Calculated properties

Crystal, System, Method, "E_LUMO − E_vac of the slab after reaction, with any gaseous byproduct removed [eV]"
α-cristobalite SiO2(101) with a single-silanol density of 4.9 nm⁻², "reaction O-H* + Ta(OEt)5 → O-Ta(OEt)4* + EtOH (first ligand exchange), cell area 1.63 nm²", HSE06-D3(BJ)//r²SCAN+rVV10, -1.14